{"formula": "hydroxylated monoclinic ZrO2(-111), with 4.5 bridging OH per nm²", "case": "surface Zr atom (bonded to 6 O, and to O of the adsorbate; 1.3 Å below the adsorbate-free surface's top heavy atom) beside intact adsorbed SiMe3(OEt), coverage 0.75 per nm²", "xc": "HSE06 ΔSCF on r2SCAN+rVV10 geometries", "remark": "its lab check passed, but had no case like this; a bond of the surface opens; less sure for a transition metal in a compound", "Zr 3d5/2 binding energy shift relative to the substrate peak [eV]": 0.46}